First-principles data

Formula & Space group & System & Method & Remark & Result \\
\hline
(100) BaCuSe2 surface & P4/nmm, no. 129 & 9.1 Å thin film & r2SCAN+SOC & doubtful & electronic DOS in a window of about ±0.2 eV centered on the Fermi energy 0.456 states/eV per atom \\
CrPO4F & C2/c, no. 15 & - & AK13 & - & maximum atom-resolved spin moment 2.227 Bohr magnetons \\
D022 VPt3 & I4/mmm, no. 139 & Fe_Pt defect (site 2 of 2), on 1 of 24 sublattice sites & HSE06 hybrid DFT & doubtful & energy of substitution 0.00 eV \\
MgCu2SiS2Se2 & Fmm2 & (110) surface, 8.3 Å film & r2SCAN meta-GGA & - & ionization potential (IP) 5.42 eV \\
Sc2Zr3C4 & C2/m, no. 12 & Ta_Zr defect (6-fold site), on 1 of 9 sublattice sites & vdW-DF3-opt2 & doubtful: it includes the strain energy of another functional's geometry & energy of substitution -0.12 eV \\
Sr2Ni4SnAs3 & P-4m2, no. 115 & - & optB88-vdW & - & electronic DOS in a window of about ±0.4 eV centered on the Fermi energy 0.637 states/eV per atom \\
(010) SrLaO4 surface & Cm, no. 8 & 10.1 Å thin film & r2SCAN+D3(BJ)-ATM & - & WF 4.43 eV \\
wurtzite-stannite copper zinc tin sulphide & - & Ge_Sn defect, on 1 of 4 sublattice sites & HSE06 hybrid DFT & - & a-axis length 7.609 Å; length of lattice vector b 6.643 Å; length of lattice vector c 6.303 Å; average distance from the dopant site to its 4 nearest neighbors 2.252 Å; per-atom volume change ΔV/V_0 -1.581 % \\
Y6Si2SbTe3 & P-1, no. 2 & V_Te⁰ defect (site 2 of 2), periodic cell with 36 atoms & BEEF-vdW & - & electronic DOS in a window of about ±0.4 eV centered on the Fermi energy 0.338 states/eV per atom \\
(100) TaGa2Al surface & I4/mmm, no. 139 & 11.4 Å thin film & r2SCAN meta-GGA & - & surface formation energy 1.74 J m⁻² \\
(010) Sc3CoAg2 surface & Cmmm, no. 65 & 6.8 Å thin film & HSE12s & - & WF 3.33 eV \\
SnGeBi2Te5 & R3m, no. 160 & V_Bi⁰ defect (site 2 of 2), periodic cell with 36 atoms & HSE06 hybrid DFT & - & theoretical largest energy gap near the Fermi level 0.561 eV; theoretical HOMO-LUMO gap 0.000 eV \\
MgY4In3 & I4/mmm, no. 139 & - & N12 & - & electronic DOS in a window of about ±0.2 eV centered on the Fermi energy 0.659 states/eV per atom \\
Y3ZnGa2 & P-3m1, no. 164 & V_Y⁰ defect (next to 7 Ga and 1 Zn), periodic cell with 36 atoms & r2SCAN+rVV10 & - & electronic DOS in a window of about ±0.4 eV centered on the Fermi energy 0.555 states/eV per atom \\
PdNiAu6 & I4/mmm & (100) surface, 4.0 Å film & HSE06 hybrid DFT & doubtful: it includes the strain energy of another functional's geometry & surface formation energy 0.88 J m⁻² \\
BaCaSr2Cd4 & Pm, no. 6 & - & HISS & - & electronic DOS in a window of about ±0.4 eV centered on the Fermi energy 0.702 states/eV per atom \\